[r²SCAN] ZnThF₆ (R3̄m), (112̄3) surface (remark: perhaps lowered by a distortion): surface energy = 0.42 J/m2
[r2SCAN, from the Fermi surface] Cu₄HgSn (F4̄3m): mean plasma frequency = 6.47 eV
[r²SCAN] TiAlGe (Cmcm): bulk modulus = 118 GPa
[BEEF-vdW against the same mixture] Li₄Ir₃F (P6₃/mmc), compare: mixture: energy in BEEF-vdW above the mixture of its competing phases = 30 meV per atom
[linear response in r2SCAN] BaLa2Sc2Ru2As2O5 (I4/mmm): electron-phonon coupling λ = 0.75
[HSE06] PtI₂ (Im3̄m): theoretical band gap = 0.79 eV
[r²SCAN] Rb₃NaEr₂(IO₃)F₉ (R3m): energy of formation = -3.06 eV/atom
[r²SCAN] Hf₃ZrO (Cm): width of the hyperbolic range of photon energy = 0.00 eV, chroma C* = 1, lightness L* = 78, redness a* = -1, yellowness b* = -1, least plasma energy over polarisations = 1.86 eV
[r2SCAN+U, with HSE06's ε∞] CuMgTiO₄ (Imma): highest vibration at Γ, with the longitudinal shift = 735 cm⁻¹, static birefringence = 11.49
[strained cells' levels (r2SCAN, without spin-orbit coupling)] BaTe₃ (P4̄2₁m), temperature: 600, bands: hse06, carriers: holes, doping: 19: holes' deformation potential = 1.7 eV
[r²SCAN] K3TaSeS3 (R3c): electronic permittivity by r2SCAN = 3.67
[r2SCAN+rVV10] AlNOF4 (P4bm): density = 2.90 g/cm³, energy above competing phases = -1 meV/atom, cohesive energy = 4.58 eV/atom
[r²SCAN] Ga₂Te₅ (I4/m), temperature: 600, carriers: holes, doping: 19: share of polar phonons in the pure crystal's scattering of holes at 600 K = 87 %, rate at which polar phonons scatter holes in the pure crystal at 600 K = 132.5 per ps, conductivity with 10¹⁹ holes per cm³ at 600 K by AMSET = 30 S/cm, holes' deformation potential = 1.8 eV, electronic permittivity, as AMSET was given it = 13.1
[r2SCAN+rVV10] Cu2Ge3As2Te2 (Pc): lowest plasma frequency of any direction = 0.29 eV, highest plasma frequency of any direction = 4.98 eV, plasma frequency along a = 4.98 eV, plasma frequency along b = 3.40 eV, plasma frequency along c = 0.30 eV, root-mean-square Fermi velocity = 8.60 10⁵ m/s
[r²SCAN] CsTiO(NO3)3 (P21): volume = 16.2 Å³/atom
[r²SCAN] ordered W₀.₂₅Mo₀.₇₅Re (Pm): bulk modulus = 326 GPa
[r2SCAN+rVV10] BaMn₂OTe₂ (Pmmn): bulk modulus = 41 GPa
[r²SCAN] KBaBiUO₇ (Ama2), (120) surface (remark: may be polar): surface energy = 0.90 J/m2
[r²SCAN] NaPdCd₁₀In₂ (Ibam), nonmagnetic calculation: energy of formation = -0.13 eV/atom
[r²SCAN] YTa2O6 (Pmc21): energy of formation = -3.26 eV/atom
[r²SCAN] CaV2O6 (C2/m), (001) surface: surface energy = 0.36 J/m2
[HSE06+D3] chalcopyrite ZnGeSb₂: energy of formation = 0.01 eV/atom
[r2SCAN+rVV10] Bi₂O₃ (C2/c), (101̄) surface: surface energy = 0.36 J/m2
[r²SCAN] Sr2LaTi3O9 (P-3c1): energy of formation = -3.51 eV/atom
[r²SCAN] ordered Hf₀.₇₅Ti₀.₂₅O₂ (P1̄): energy of formation = -3.65 eV/atom
[r²SCAN] MnFe₈Rh₃ (Pmmm), (103) surface: surface energy = 2.44 J/m2
[r²SCAN] NaC₆ (Immm): energy of formation = 0.03 eV/atom
[r2SCAN+U] HoCu3CrTi3O12 (P2/c): volume = 10.0 Å³/atom
[r2SCAN+rVV10] Pt₃B₈S₁₄ (P3̄): bulk modulus = 49 GPa
[HSE06] KMgAlP2 (P3m1), temperature: 300: lattice thermal conductivity along c at 300 K by the Boltzmann equation in HSE06 = 2.28 W/(m K)
[r²SCAN] TiTa₂O₆ (P4₂/mnm): density = 8.06 g/cm³, energy above competing phases = 24 meV/atom, cohesive energy = 7.23 eV/atom
[r2SCAN+rVV10] MgZn₂S₃ (I4̄m2): volume = 20.4 Å³/atom